formula	symmetry	functional	volume [Å³/atom]
NiCo₁₁Mo₂Ta₂	Amm2	DFT-PBEsol	11.3